At the r2SCAN+rVV10 with HSE06 band edges level, F-43m BeSe(110) on F-43m CdTe(110) shows an Ev(BeSe) - Ev(CdTe) of -0.776 eV and an Ec(BeSe) - Ec(CdTe) of 1.27 eV. At the r2SCAN+rVV10 level, R-3m NaN3(01-12) on C2/c LuNbO4(010) shows an interface separation energy of 0.604 J m-2, a d_min (film–substrate) of 2.28 angstrom and an interface dipole potential of -1.34 eV. According to r²SCAN, NbS in P-6m2 has a ρ of 6.64 g/cm3, a decomposition energy (negative if stable) of 83 meV per atom, an atomization energy per atom of 5.76 eV per atom and a DOS at EF of 0.63 per eV per atom. At the r²SCAN level, Bi2Cd2O7 in Fd-3m shows an in-plane strain ε at the best symmetry-conserving match to a cubic LaAlO3(001) substrate of 0.30 %, a minimal coincident interface area with cubic LaAlO3(001) within 2% mismatch of 57 Å², an ε_misfit (best simple symmetry-preserving match, cubic LaAlO3(001)) of 0.30 % and an ε_misfit (best simple match, cubic LaAlO3(001)) of 0.3 %. At the r²SCAN level, Sc6In2O in Fm-3m shows a ρ of 4.73 g/cm3, a decomposition energy (negative if stable) of 24 meV per atom, an atomization energy per atom of 4.58 eV per atom and a DOS at EF of 0.72 per eV per atom. At the r2SCAN+rVV10 level, the cerium (001)–calcium oxide (001) interface shows an interfacial separation of 2.73 angstrom. At the r2SCAN+rVV10 level, P6422 TaSi2(0001) on I4/mmm SnF4(001) shows a d_min (film–substrate) of 1.64 angstrom and an interface dipole potential of -2.78 eV. According to HSE06 + SOC, an In0.125Ga0.875As/aluminum phosphide heterostructure, pseudomorphic on GaAs0.3125P0.6875(001) has an Ec(AlP) - Ec(In0.125Ga0.875As) of -0.291 eV, an Ev(In0.125Ga0.875As) - Ev(AlP) of 1.28 eV, a theoretical bandgap of In0.125Ga0.875As of 1.19 eV and a theoretical bandgap of AlP of 2.18 eV. At the r2SCAN+rVV10 with HSE06 band edges level, P-3m1 MgO2H2(0001) on R-3m B6O(0001) shows an Ev(MgO2H2) - Ev(B6O) of 1.17 eV and an Ec(MgO2H2) - Ec(B6O) of 4.91 eV. At the r2SCAN+rVV10 level, δ-NbN (100) on top of niobium diselenide (0001) shows an interface separation energy of 1.63 J m-2, a d_min (film–substrate) of 2.73 angstrom and an interfacial contact potential of -2.60 eV. At the r2SCAN+rVV10 level, P42/mnm IrO2(110) on P42/mnm ZnSb2O6(100), fit 3 shows a d_min (film–substrate) of 1.93 angstrom and an interface dipole potential of -0.707 eV. According to HSE06 + SOC, an In0.375Ga0.625N/Al0.5625Ga0.4375N heterostructure, pseudomorphic on ZnO(0001) has an Ec(Al0.5625Ga0.4375N) - Ec(In0.375Ga0.625N) of 1.51 eV, a theoretical bandgap of In0.375Ga0.625N of 1.87 eV and a theoretical bandgap of Al0.5625Ga0.4375N of 3.95 eV. According to HSE06 + SOC, an In0.5Ga0.5As/In0.375Al0.625As heterostructure, pseudomorphic on In0.375Al0.625As(001) has an Ec(In0.375Al0.625As) - Ec(In0.5Ga0.5As) of 0.668 eV, an Ev(In0.5Ga0.5As) - Ev(In0.375Al0.625As) of 0.355 eV, a theoretical bandgap of In0.5Ga0.5As of 0.703 eV and a theoretical bandgap of In0.375Al0.625As of 1.73 eV. According to GGA-PBEsol, a Cu2Te6TiTl2Zr(100) slab in C2/m has a surface energy per unit area of 0.14 J m-2. At the r2SCAN+rVV10 level, NbIr3 (111) on top of Zn2PN3 (100) shows a d_min (film–substrate) of 2.17 angstrom and an interface dipole potential of 1.27 eV. At the r2SCAN+rVV10 with HSE06 band edges level, a film of tin(IV) fluoride (001) on tungsten diselenide (0001), coincidence cell 2 shows an Ev(SnF4) - Ev(WSe2) of -5.27 eV and an Ec(SnF4) - Ec(WSe2) of -1.15 eV.